DFT results

## Ni2CuGaAl2 [P-3m1, No. 164]
r²SCAN results
computed electronic band gap: 0.00 eV

## ZnGa2SnN4 [Pc, No. 7]
r²SCAN results
computed electronic band gap: 1.30 eV

## Cs2HgCd2Te4 [Ibam, No. 72]
G0W0 with spin-orbit coupling results
computed electronic band gap: 2.33 eV

## Na2Li2Cu6Mg2As4S13(100) surface [I222, No. 23]
r²SCAN results
specific surface energy: 0.45 J/m^2